{"formula": "K₂YSbS₄", "sg": "P2/m, monoclinic", "case": "neutral yttrium on the potassium site (YK) (site 1 of 2), 32-atom supercell, referenced to the pure elements", "xc": "optPBE-vdW", "remark": "doubtful: it includes the strain energy of another functional's geometry", "formation energy E_f [eV]": 0.2}
{"formula": "LaRuPd₂Al₄", "sg": "R-3m, rhombohedral", "case": "neutral palladium on the aluminum site (PdAl) (13-fold site), 32-atom supercell, referenced to the pure elements", "xc": "PBEsol", "formation energy E_f [eV]": 1.2}
{"formula": "NaLaSe₂", "sg": "R-3m, rhombohedral", "case": "neutral lanthanum vacancy (VLa), 52-atom supercell, referenced to the pure elements", "xc": "HSE06", "remark": "doubtful: it includes the strain energy of another functional's geometry", "formation energy E_f [eV]": 10.0}
{"formula": "Sc₅PS₄", "sg": "Immm, orthorhombic", "case": "neutral sulfur vacancy (VS) (site 2 of 2), 30-atom supercell, referenced to the pure elements", "xc": "PET-MAD-S 1.6 (machine-learned potential)", "formation energy E_f [eV]": 4.3}